Computed values

| Compound | Symmetry | Case | Functional | Remark | Result |
|---|---|---|---|---|---|
| LiZnAs | No. 129 | - | N12 | - | bulk modulus 48 GPa |
| HfTiMnNi | P4mm | - | MS-PBEl | - | volume 14.3 Å³/atom |
| Al3BP3N | No. 25 | - | LDA | - | energy of formation -0.50 eV/atom |
| Na2CdF6 | Fm-3m | - | r²SCAN | - | volume 13.6 Å³/atom |
| Pt5Tl | No. 65 | - | r²SCAN | - | density 20.08 g/cm³; mean distance to the nearest neighbour 2.792 Å; lattice constant a 4.093 Å; lattice constant b 12.07 Å; lattice constant c 3.950 Å; mean distance from the Tl site to its 12 nearest neighbours 2.860 Å |
| La3Y3InGa2Ge3 | No. 5 | (001)-plane biaxial strain: +1.5% | HSE06 | - | calculated band gap 0.00 eV |
| Ti3MoAl2C2 | No. 156 | - | r²SCAN | - | energy of formation -0.71 eV/atom |
| GdTi2Mn3 | No. 123 | - | r²SCAN | not the ground state; doubtful | volume 18.0 Å³/atom |
| Gd3InO | No. 115 | - | r²SCAN | - | net moment 0.00 μB/atom |
| Si2GeC | No. 115 | - | HSE12s | - | density of states within about 0.4 eV of the Fermi level 0.106 states/eV per atom |
| CdSiTeO6 | No. 149 | - | BEEF-vdW | - | volume 12.0 Å³/atom |
| Hf2TaNbGe2 | No. 71 | [001]–[010] shear strain: +4.5% | r²SCAN | - | lowest optical phonon at the zone centre (negative if imaginary) 91.11 cm⁻¹ |
| Sr2Ag | Pnnm | - | r²SCAN | - | volume 43.6 Å³/atom |
| Cu2AgZn | No. 6 | - | r²SCAN | - | density of states within about 0.2 eV of the Fermi level 0.246 states/eV per atom; shear modulus (Hill average) 38.84 GPa; Young's modulus (Hill average) 106.0 GPa; Drude plasma energy (mean over directions) 8.014 eV; resistivity times mean free path, ρλ (mean over directions) 9.222 10⁻¹⁶ Ω m²; Poisson's ratio (Hill average) 0.364 |
| SnZn3Se2Te2 | No. 160 | - | r2SCAN+rVV10 | - | calculated smallest direct gap 0.836 eV |
| ZrCoPtZn | No. 216 | - | PBEsol+DMFT | - | largest lasting moment of a d shell in the paramagnet 0.822 μB; largest instantaneous moment of a d shell 1.556 μB; mass enhancement of the quasiparticles 2.470 |
| RuPt | No. 123 | - | PBEsol | without LO-TO splitting | top optical phonon 212 cm-1 |
| Zr2TaNbGe2 | No. 71 | (001)-plane biaxial strain: -3% | r²SCAN | - | lowest optical phonon at the zone centre (negative if imaginary) 125.8 cm⁻¹ |
| Sc2GaAlN4 | No. 10 | - | B3PW91 | - | calculated band gap 2.61 eV |
| FeNiP | No. 189 | - | SCAN+rVV10 | - | net moment 0.69 μB/atom |
| Ga2At3 | I41/amd | - | r²SCAN | - | volume 37.7 Å³/atom |
| LiLu2TaO6 | No. 14 | in the unit cell of LiLa2TaO6 | r²SCAN | without LO-TO splitting | top optical phonon 718 cm-1 |
| CsKNa2S2 | No. 99 | - | PET-OMAD-S+D3(BJ) (machine-learned potential) | - | volume 25.9 Å³/atom |
| YScO3 | No. 74 | - | r²SCAN | - | energy of formation -3.80 eV/atom |